compound & symmetry & system & theory & bulk modulus [GPa] \\
\hline
ordered Hg0.25Mg0.75S0.75Te0.25 & No. 160 & constrained to the HgCd3S3Te lattice & PBEsol & 39 \\
Al5HfN6 & No. 12 & - & PET-OMat-S (machine-learned potential) & 222 \\
LaHO2 & No. 11 & - & PBEsol & 92 \\
Ca2Pt2Zn & No. 71 & - & PBEsol & 89 \\